First-principles data

Within r2SCAN+rVV10//rev-vdW-DF2, NO on PF$_3$-precovered Ru(0001) (2.9 PF$_3$/nm²) (A = 1.02 nm²) (remark: the same calculation in rev-vdW-DF2 missed its lab check on clean surfaces) is found to have a surface binding energy of the adsorbate, E$_b$ (negative if bound) of -2.86 eV and a coverage-induced change in adsorption energy from the clean surface (positive if weaker) of 0.04 eV.